First-principles data

| compound | symmetry | system | method | result |
|---|---|---|---|---|
| Zr4Ni5Sn4 | P-43m | - | PBE | mass per unit volume 7.90 g/cm^3; decomposition energy ΔE_d (compound minus competing phases) 49 meV per atom; cohesive energy (E_coh) 5.31 eV/atom; total DOS at the Fermi energy 0.39 per eV per atom |
| tetragonal BiOBr | P4/nmm | - | an optimally tuned hybrid (PBE-based) | short-range HFX fraction α_SR (tuned) 36.4 %; Wannier spread Ω of the orbital used for tuning 2.33 Å² |
| Ni2Ce3B2N3 | I4/mmm, tetragonal | no spin | r2SCAN | shear modulus 94 GPa; elastic modulus 239 GPa |
| Fe2Y5Te2 | Cmcm, orthorhombic | - | r2SCAN | total magnetic moment per atom 0.00 μB/atom |
| MnK2P2O7 | P-421m, tetragonal | - | r2SCAN+U | total magnetic moment per atom 0.00 μB/atom |
| CrSnF6 | I4/mmm | - | r2SCAN+U | formation energy -2.71 eV/atom |
| CuBS2 | C222 | - | r2SCAN | ε_∞ (r2SCAN) 7.88 |
| CsSbF6 | P63mc | - | HSE06 | total magnetic moment per atom 0.00 μB/atom |
| Ir4CeB4 | P42/n, tetragonal | - | r2SCAN | spin polarization ratio at the Fermi energy (absolute value) 0.0 % |
| LuPbO2F | Pnma, orthorhombic | - | HSE06 | calculated direct gap E_g^dir 3.96 eV |
| TiAuRbTe3 | P21/m, monoclinic | - | HSE06 | calculated VBM–CBM gap 0.37 eV |
| GaTlTe2 | I4/mcm, tetragonal | - | PBE | formation energy -0.37 eV/atom |
| NiCoFe2 | Pm-3m, cubic | - | r2SCAN | calculated VBM–CBM gap 0.00 eV |
| Al2Pt2Eu | Fmmm, orthorhombic | - | r2SCAN | formation energy -1.00 eV/atom |
| Au4Cu3MnCs | Cm, monoclinic | - | r2SCAN | mean atomic volume 20.8 Å³/atom |
| Pt3PdEu4 | Pm, monoclinic | - | r2SCAN | mass per unit volume 11.07 g/cm^3; decomposition energy ΔE_d (compound minus competing phases) 11 meV per atom; cohesive energy (E_coh) 4.69 eV/atom; total DOS at the Fermi energy 1.23 per eV per atom |